According to GGA-PBEsol, MnRb<sub>2</sub>Te<sub>2</sub> [Ibam] (-0.75% (001) biaxial strain) has a distance from tellurium to the furthest atom in its first coordination sphere of 2.717 Å and an out-of-plane strain ε<sub>⊥</sub> for the (001) orientation of 0.382 %. At the GGA-PBE level, orthorhombic In8SeSTe6 [#35] (uniaxial [001] strain of +2%) shows a distance from tellurium to the furthest atom in its first coordination sphere of 2.867 Å and an average lateral strain of -0.404 %. At the rev-vdW-DF2 level, MoWV<sub>2</sub>Te<sub>8</sub> [Pmm2] shows a distance from tellurium to the furthest atom in its first coordination sphere of 2.747 Å. According to GGA-PBE, gamma-tellurium(IV) oxide (ε_[100] = +2.4%, uniaxial) has a distance from tellurium to the furthest atom in its first coordination sphere of 2.209 Å and an average lateral strain of -0.168 %. At the GGA-PBE level, CdHgSeTe [Pmm2] (-1% biaxial strain in the (001) plane) shows a distance from tellurium to the furthest atom in its first coordination sphere of 2.840 Å and an out-of-plane strain ε<sub>⊥</sub> for the (001) orientation of 1.353 %. According to r²SCAN, Ge<sub>2</sub>Sb<sub>2</sub>Te<sub>5</sub> (GST225) [Cm] (+1.2% (100) biaxial strain) has a distance from tellurium to the furthest atom in its first coordination sphere of 3.450 Å and an out-of-plane strain ε<sub>⊥</sub> for the (100) orientation of -0.575 %. At the PBE+D3(BJ) level, Bi2Sb2SeTe5 [Cm] (+3% uniaxial strain along [010]) shows a distance from tellurium to the furthest atom in its first coordination sphere of 3.258 Å and an average lateral strain of -1.022 %. According to PBE+D3(BJ), Pt<sub>4</sub>S<sub>3</sub>Se<sub>3</sub>Te<sub>2</sub> [Pm] (ε_[100] = +1.5%, uniaxial) has a distance from tellurium to the furthest atom in its first coordination sphere of 2.671 Å and an average lateral strain of -0.244 %. According to GGA-PBE, Ge2STe [Pm] (-1.6% biaxial strain in the (100) plane) has a distance from tellurium to the furthest atom in its first coordination sphere of 3.123 Å and an out-of-plane strain ε<sub>⊥</sub> for the (100) orientation of 1.069 %. According to r²SCAN, Mg<sub>3</sub>SeTe<sub>2</sub> [Imm2] has a distance from tellurium to the furthest atom in its first coordination sphere of 2.797 Å. According to r²SCAN+D3(BJ), NbPtTe4 [P2/m] (at 1.5 GPa) has a distance from tellurium to the furthest atom in its first coordination sphere of 2.792 Å and a ΔV/V<sub>0</sub> of -3.619 %. According to GGA-PBEsol, SnGeTe<sub>2</sub> [Cm] (+1.5% (001) biaxial strain) has a distance from tellurium to the furthest atom in its first coordination sphere of 3.274 Å. At the r²SCAN level, Ge5STe4 [Cm] (+2.4% biaxial strain in the (001) plane) shows a distance from tellurium to the furthest atom in its first coordination sphere of 3.450 Å and an out-of-plane strain ε<sub>⊥</sub> for the (001) orientation of -1.881 %. According to PBE+D3(BJ), GaIn<sub>3</sub>Te<sub>2</sub>Se<sub>2</sub> [Cm] (ε_[100] = -1.5%, uniaxial) has a distance from tellurium to the furthest atom in its first coordination sphere of 2.837 Å and an average lateral strain of 0.289 %. At the GGA-PBEsol level, Sn<sub>4</sub>GeS<sub>3</sub>Te<sub>2</sub> [Cm] (ε_[010] = +1.5%, uniaxial) shows a distance from tellurium to the furthest atom in its first coordination sphere of 3.206 Å and an average lateral strain of -0.510 %. At the PBE+D3(BJ) level, PtVTe<sub>4</sub> [P2/m] (+3% (100) biaxial strain) shows a distance from tellurium to the furthest atom in its first coordination sphere of 2.748 Å and an out-of-plane strain ε<sub>⊥</sub> for the (100) orientation of -3.384 %. At the GGA-PBE level, Zn<sub>2</sub>CdMgTe<sub>4</sub> [Cm] (+2.25% (001) biaxial strain) shows a distance from tellurium to the furthest atom in its first coordination sphere of 2.885 Å and an out-of-plane strain ε<sub>⊥</sub> for the (001) orientation of -2.199 %. At the r²SCAN+D3(BJ) level, W<sub>4</sub>S<sub>3</sub>Se<sub>4</sub>Te [Cm] (ε_[010] = -0.8%, uniaxial) shows a distance from tellurium to the furthest atom in its first coordination sphere of 2.701 Å and an average lateral strain of 0.140 %. At the GGA-PBEsol level, Ti<sub>5</sub>Te<sub>2</sub>Se<sub>2</sub> [C2/m] (-1.2% (100) biaxial strain) shows a distance from tellurium to the furthest atom in its first coordination sphere of 2.907 Å and an out-of-plane strain ε<sub>⊥</sub> for the (100) orientation of 0.922 %. At the r²SCAN level, Mg<sub>6</sub>SeTe<sub>5</sub> [Cmmm] (+1.6% (001) biaxial strain) shows a distance from tellurium to the furthest atom in its first coordination sphere of 3.280 Å and an out-of-plane strain ε<sub>⊥</sub> for the (001) orientation of -0.932 %. At the PBE+D3(BJ) level, TiMoSe2Te2 [Pm] (at 1.5 GPa) shows a distance from tellurium to the furthest atom in its first coordination sphere of 2.765 Å and a ΔV/V<sub>0</sub> of -3.146 %. At the r²SCAN level, NaAuTe<sub>4</sub> [P2/c] (under 8 GPa) shows a distance from tellurium to the furthest atom in its first coordination sphere of 2.759 Å and a ΔV/V<sub>0</sub> of -21.44 %. According to GGA-PBEsol, BeGeCTe [I212121] (+3% biaxial strain in the (010) plane) has a distance from tellurium to the furthest atom in its first coordination sphere of 2.636 Å and an out-of-plane strain ε<sub>⊥</sub> for the (010) orientation of -3.565 %. At the GGA-PBEsol level, Ag2In2SeTe3 [C2] (+2.4% biaxial strain in the (001) plane) shows a distance from tellurium to the furthest atom in its first coordination sphere of 2.816 Å and an out-of-plane strain ε<sub>⊥</sub> for the (001) orientation of -2.965 %.